With r2SCAN+rVV10, we obtain for EuBr₂·6H₂O (P321) an electron density of states mass of 0.30 m_e, an effective density of conduction states at 300 K of 4.2e+18 per cm³, a distance to the next conduction band of its spin of 2.01 eV, a distance to the conduction bottom of the other spin of 0.05 eV, a hole density of states mass of 39 m_e and an effective density of valence states at 300 K of 6.1e+21 per cm³.
Calculations on CoCuLaBaO₅ (P4mm) with r2SCAN+U yield an electron density of states mass of 2.1 m_e, an effective density of conduction states at 300 K of 7.8e+19 per cm³, a distance to the next conduction band of its spin of 1.01 eV, a hole mass of 0.60 m_e, a hole density of states mass of 2.7 m_e and an effective density of valence states at 300 K of 1.1e+20 per cm³.
Calculations on columbite-type magnesium metavanadate (Pbcn) with r2SCAN yield an electron density of states mass of 7.1 m_e, an effective density of conduction states at 300 K of 4.8e+20 per cm³, a distance to the next conduction band of 0.00 eV, a hole mass of 3.2 m_e, a hole density of states mass of 4.1 m_e and an effective density of valence states at 300 K of 2.1e+20 per cm³.
With r2SCAN, we obtain for RhInTeO₆ (P3̄1c) an electron density of states mass of 0.37 m_e, an effective density of conduction states at 300 K of 5.7e+18 per cm³, a distance to the next conduction band of 1.74 eV, a hole mass of 5.3 m_e, a hole density of states mass of 15 m_e and an effective density of valence states at 300 K of 1.4e+21 per cm³.
With r2SCAN+U, we obtain for FeScF5 (P21/c) an electron density of states mass of 19 m_e, an effective density of conduction states at 300 K of 2.1e+21 per cm³, a distance to the next conduction band of its spin of 0.04 eV, a hole density of states mass of 23 m_e, an effective density of valence states at 300 K of 2.9e+21 per cm³ and a distance to the next valence band of its spin of 0.04 eV.
With r2SCAN, we obtain for Cs2HfW3O12 (C2) an electron density of states mass of 5.4 m_e, an effective density of conduction states at 300 K of 3.1e+20 per cm³, a distance to the next conduction band of 0.54 eV, a hole mass of 3.7 m_e, a hole density of states mass of 8.1 m_e and an effective density of valence states at 300 K of 5.7e+20 per cm³.
Calculations on Na₂FrPS₄ (I4̄2m) with r2SCAN+rVV10 yield an electron density of states mass of 0.80 m_e, an effective density of conduction states at 300 K of 1.8e+19 per cm³, a distance to the next conduction band of 1.61 eV, a hole mass of 1.8 m_e, a hole density of states mass of 3.3 m_e and an effective density of valence states at 300 K of 1.5e+20 per cm³.
Calculations on CuNiP2O7 (P-1) with r2SCAN+U yield an electron density of states mass of 11 m_e, an effective density of conduction states at 300 K of 9.4e+20 per cm³, a distance to the next conduction band of its spin of 0.03 eV, a hole mass of 25 m_e, a hole density of states mass of 15 m_e and an effective density of valence states at 300 K of 1.5e+21 per cm³.